{"compound": "W (110), bare", "system": "isopropoxodimethylaluminium adsorbed on a full inhibitor layer of acetic acid (bound by AcOH → C2H3O2* + ½ H2; 7.4 per nm²), in-plane cell area 1.48 nm², pressure of the gas 10 Pa", "method": "transition-state theory on rev-vdW-DF2//r2SCAN+rVV10", "remark": "not checked against measurements; with estimated vibrations", "log10 of the equilibrium fractional coverage by the intact molecule at 250 °C, ignoring reactions": -3.4}
{"compound": "clean (100) surface of TiN", "system": "RuO4 adsorbed on a full inhibitor layer of butanethiol (bound by BuSH → C4H9S* + ½ H2; 5.6 per nm²), in-plane cell area 1.78 nm², pressure of the gas 10 Pa", "method": "transition-state theory on r2SCAN+rVV10", "remark": "not checked against measurements; the reference layer relaxed to a lower form; with estimated vibrations", "log10 of the equilibrium fractional coverage by the intact molecule at 250 °C, ignoring reactions": -6.4}
{"compound": "amorphous Si3N4 with 4.3 NH2 and 4.3 NH per nm²", "system": "bis(ethylcyclopentadienyl)ruthenium adsorbed on a full inhibitor layer of trichloro(propyl)silane (bound by Si(nPr)Cl3 + H* → SiC3H7Cl2* + HCl; 2.6 per nm²), less one molecule per cell,, 1.16 nm² cell, gas at 10 Pa", "method": "transition-state theory on optB88-vdW//r2SCAN+rVV10", "remark": "not checked against measurements; one patch of a glass that a learned potential made; the slab has a lower form; with estimated vibrations", "log10 of the equilibrium fractional coverage by the intact molecule at 250 °C, ignoring reactions": -5.6}
{"compound": "amorphous SiO2 with 4.1 OH per nm²", "system": "WF6 adsorbed on a full inhibitor layer of (dimethylamino)trimethylsilane (bound by SiMe3(NMe2) + H* → SiC3H9* + C2H7N; 2.8 per nm²), less one molecule per cell,, 1.45 nm² cell, gas at 10 Pa", "method": "transition-state theory on rev-vdW-DF2//r2SCAN+rVV10", "remark": "not checked against measurements; one patch of a glass that a learned potential made; the slab has a lower form; with estimated vibrations", "log10 of the equilibrium fractional coverage by the intact molecule at 400 °C, ignoring reactions": -10.2}
{"compound": "bare Ru(0001)", "system": "bis(ethylcyclopentadienyl)ruthenium adsorbed on a full inhibitor layer of diethyl sulfide (bound by Et2S → C2H5S* + C2H5*; 2.5 per nm²), 1.57 nm² cell, gas at 10 Pa", "method": "transition-state theory on rev-vdW-DF2//r2SCAN+rVV10", "remark": "not checked against measurements; with estimated vibrations", "log10 of the equilibrium fractional coverage by the intact molecule at 250 °C, ignoring reactions": -8.4}
{"compound": "amorphous HfO2 with 6.7 OH per nm²", "system": "dimethylbis(methylcyclopentadienyl)hafnium adsorbed, 1.19 nm² cell, gas at 10 Pa", "method": "transition-state theory on HSE06-D3(BJ)//r2SCAN+rVV10", "remark": "not checked against measurements; crowded by its periodic images; one patch of a glass that a learned potential made", "log10 of the equilibrium fractional coverage by the intact molecule at 250 °C, ignoring reactions": 0.0}
{"compound": "amorphous Al2O3 with 7.2 OH per nm²", "system": "GeH4 adsorbed, 1.11 nm² cell, gas at 10 Pa", "method": "transition-state theory on rev-vdW-DF2//r2SCAN+rVV10", "remark": "not checked against measurements; includes a surface proton's move; one patch of a glass that a learned potential made; the slab has a lower form", "log10 of the equilibrium fractional coverage by the intact molecule at 250 °C, ignoring reactions": -8.1}
{"compound": "Cu (111), bare", "system": "tetrakis(dimethylamido)hafnium adsorbed on a full inhibitor layer of benzenethiol (bound by PhSH → C6H5S* + ½ H2; 5.4 per nm²), less one molecule per cell,, in-plane cell area 1.48 nm², pressure of the gas 10 Pa", "method": "transition-state theory on optB88-vdW//r2SCAN+rVV10", "remark": "not checked against measurements; with estimated vibrations", "log10 of the equilibrium fractional coverage by the intact molecule at 250 °C, ignoring reactions": -8.0}